First-principles data

Q: What does r2SCAN give for ZrTa2W [P4/mmm]?
A: The ε′(633 nm) is -1.2 and the imaginary part of the relative permittivity at 633 nm is 22.

Task: estimate the GW (G₀W₀@r2SCAN) result for Sr2AlRuO6 [Fm-3m].
Answer: calculated electronic band gap 1.61 eV

Q: What does r2SCAN give for Pd8Si2S [C2/m]?
A: The Pd 4d PDOS at EF (states/eV/Pd atom) is 0.26, the Si 3p PDOS at EF (states/eV/Si atom) is 0.31 and the S 3p PDOS at EF (states/eV/S atom) is 0.52.

Q: What does r2SCAN give for ordered Ba0.8Sr0.2Au [P4/mmm]?
A: The (ρλ)_max (worst transport axis) is 17.4 ×10⁻¹⁶ Ω m².

Q: What does r2SCAN give for AgGa2Al6 [C2/c]?
A: The ⟨V_Bader⟩(Ag) is 26.6 Å³, the ⟨V_Bader⟩(Ga) is 21.8 Å³ and the ⟨V_Bader⟩(Al) is 14.8 Å³.

Task: estimate the r2SCAN+rVV10 shifted to the HSE06 gap result for C8H10N6O5 [P21].
Answer: n (E ∥ b, λ = 589 nm) 1.76, refractive index at 589 nm in a direction 13° from the a axis 1.90 and RI at 589 nm (37° from the c axis) 1.93

Q: What does r2SCAN give for Ti6TaIr5 [Immm]?
A: The number of electrons in occupied 3d states per Ti atom is 2.8, the titanium 3d band centre (filled states only, Fermi level at zero) is -2.85 eV, the number of electrons in occupied 5d states per Ta atom is 4.4, the tantalum 5d band centre (filled states only, Fermi level at zero) is -1.97 eV, the number of electrons in occupied 5d states per Ir atom is 8.0 and the iridium 5d band centre (filled states only, Fermi level at zero) is -3.89 eV.

Task: estimate the r2SCAN+rVV10 result for In2Te3 [Cc].
Answer: occupied Te 5p band center relative to the valence band maximum -2.49 eV

Task: estimate the HSE06 result for CsPb2PuBr8 [P2/m].
Answer: calculated electronic band gap 3.29 eV

Task: estimate the r2SCAN+U result for Ca3ZnMnO6 [R-3c].
Answer: energy above the hull (EAH) 0.0 meV atom⁻¹ and calculated density 4.40 g/cm³

Task: estimate the r2SCAN result for Na3LiPb3O8 [R-3m].
Answer: m* of holes parallel to the (001) plane 10 mₑ and hole mass parallel to the c-axis 6.9 mₑ

Q: What does r2SCAN+U give for Cu2Mn3O8 [C2/m]?
A: The principal component of the electric field gradient at the copper site is -18.8 ×10²¹ V/m², the copper electric field gradient (EFG) asymmetry parameter is 0.00, the size of the Cu NMR quadrupolar coupling CQ is 99.8 MHz and the highest Cu NQR frequency is 49.9 MHz.

Task: estimate the r2SCAN result for Sr4Al6O12S [I-43m].
Answer: closest Al–O contact distance 1.75 Å, closest Sr–O contact distance 2.47 Å and closest Sr–S contact distance 2.97 Å

Q: What does r2SCAN give for LaMnRu [Imma]?
A: The ⟨ε2^inter⟩ (800–2500 nm) is 44.

Q: What does r2SCAN+rVV10 give for EuCl3 [P21/m]?
A: The μ_Eu is 6.24 μB.

Task: estimate the r2SCAN result for La2Pd4Sn3Sb [P-4m2].
Answer: principal component of the electric field gradient at the lanthanum site -2.34 ×10²¹ V/m², lanthanum electric field gradient (EFG) asymmetry parameter 0.92, size of the La NMR quadrupolar coupling CQ 11.6 MHz, highest La NQR frequency 2.27 MHz, principal component of the electric field gradient at the antimony site -16.7 ×10²¹ V/m² and antimony electric field gradient (EFG) asymmetry parameter 0.00